Simulation summary

The band of the O-H stretch of weakly hydrogen-bonded OH bonded to Hf and Si (one mode per cell) at the reacting site after the step O-HfCl3* + iPrOH → O-HfCl2(OiPr)* + HCl (earlier: HfCl4 binds at O-H and loses Cl as HCl) on α-cristobalite SiO2(101) with a single-silanol density of 4.9 nm⁻² (in-plane cell area of 1.6 nm²) was studied in DFT-PBEsol (remark: such values missed their lab check in r2SCAN+rVV10; another conformer than in r2SCAN+rVV10; the product may have lower forms), where its harmonic frequency ω equals 3306 cm-1.

The band of the bend of OH bonded to Si (mixed with the motion of the slab's own bonds; Si-O stretch of OH bonded to Si; 8 modes per cell) at the reacting site before the step O-H* + HfCl4 → O-HfCl3* + HCl on Si(111) with a full monolayer of OH groups in on-top sites (in-plane cell area of 1.2 nm²) was studied in rev-vdW-DF2 (remark: an idealized termination), where its intensity-weighted mean harmonic frequency equals 924 cm-1.

Within DFT-PBEsol, the band of the Si-N stretch of NH2 bonded to Hf and Si (one mode per cell) at the reacting site after the step N-H* + HfCl4 → N-HfCl3* + HCl on amorphous Si3N4 with 4.3 NH2 and 4.3 NH per nm² (1.2 nm² cell) (remark: such values missed their lab check in r2SCAN+rVV10; one small patch, and a learned potential made the glass; the product may have lower forms) is found to have a harmonic frequency ω of 746 cm-1.

The band of the symmetric Al-Si stretch of Si bonded to three Al and two C (mixed with the motion of the slab's own bonds; one mode per cell) at the reacting site after the step SiMe3* → SiMe2* + Me* (earlier: SiMe3(NMe2) dissociates at its bond to NMe2) on Al(111) with no preadsorbed species (in-plane cell area of 1.1 nm²) was studied in rev-vdW-DF2 (remark: such values missed their lab check in r2SCAN+rVV10; the product may have lower forms), where its harmonic frequency ω equals 288 cm-1.

Within r2SCAN+rVV10, the band of the torsion of CH3 bonded to C (mixed with the motion of the slab's own bonds; one mode per cell) at the reacting site after the step ZnEt2 → ZnEt* + Et* on Ru(0001), with a quarter layer of O in hcp hollows (2×2) (1.0 nm² cell) (remark: such values missed their lab check in r2SCAN+rVV10; the product may have lower forms) is found to have a harmonic frequency ω of 301 cm-1 and a harmonic freq. (deuterated, H → D) of 266 cm-1.

Ga on Ge's site next to Si on Ge's site in diamond-cubic Ge (space group Fd-3m) (at the measured lattice, charge -1, C3v symmetry, local vibrational mode: the 2nd highest of 2, 2-fold degenerate) was studied in RPBE, where its ω_harm (64-site cell, 1 k-point) equals 388 cm-1.

The band of the Al-Cl stretch of Cl bonded to Al (one mode per cell) at the reacting site before the step O-H* + O-AlCl2* → (O)2AlCl* + HCl (earlier: AlCl3 monomer binds at O-H and loses Cl as HCl) on OH-terminated amorphous InGaZnO4 (6.9 OH nm⁻²) (in-plane cell area of 1.2 nm²) was studied in r2SCAN+rVV10 (remark: such values missed their lab check in r2SCAN+rVV10; one small patch, and a learned potential made the glass; other bonds also changed, which the equation doesn't show), where its harmonic frequency ω equals 538 cm-1 and its harmonic freq. (deuterated, H → D) equals 534 cm-1.

A gain peak (mostly the O-H stretch of weakly hydrogen-bonded OH bonded to Hf) in the infrared difference spectrum (after less before, reacting groups only, field normal to the surface, 20 cm-1 line width) of the step O-H* + RuCp2 → O-Ru(C5H5)* + CpH on hydroxylated monoclinic HfO2(-111) slab carrying 2.3 bridging and 2.3 terminal OH groups per square nanometer (in-plane cell area of 1.3 nm²) was studied in r2SCAN+rVV10 (remark: such values missed their lab check in r2SCAN+rVV10; the product may have lower forms), where its harmonic frequency ω equals 3778 cm-1.